DFT results

1. the reaction CH3CH2OH* → CH2CH2OH* + H* on Ru(0001) precovered with 2.0 CH2CHCHCH2 per nm², 1.02 nm² cell: optB88-vdW//rev-vdW-DF2 (remark: the same calculation in rev-vdW-DF2 missed its lab check on clean surfaces' barriers; it binds differently on the clean surface) transition-state destabilisation relative to the clean surface, both energies referenced to the gas (positive = less stable) 0.32 eV
2. CH$_3$CH$_2$OH(ad) → CH$_3$CH$_2$O(ad) + H(ad) on Cp/Ir(111) (Cp precoverage 1.9 × 10¹⁴ cm⁻²), 1.61 nm² of surface per periodic cell: rev-vdW-DF2 (remark: this method missed its lab check on clean surfaces' barriers; the layer has a lower arrangement that the search missed; it binds differently on the clean surface; the clean surface's cell may differ in width) transition-state destabilisation relative to the clean surface, both energies referenced to the gas (positive = less stable) 0.05 eV
3. step Rh(acac)3* → Rh(acac)2* + acac* on the (111) face of rhodium precovered by 0.6 acetylacetonate adsorbates per nm², 1.57 nm² cell, acac: acetylacetonate: optB88-vdW//rev-vdW-DF2 (remark: the same calculation in rev-vdW-DF2 missed its lab check on clean surfaces' barriers; an earlier saddle may be higher; the clean surface's value is doubtful) transition-state destabilisation relative to the clean surface, both energies referenced to the gas (positive = less stable) 0.73 eV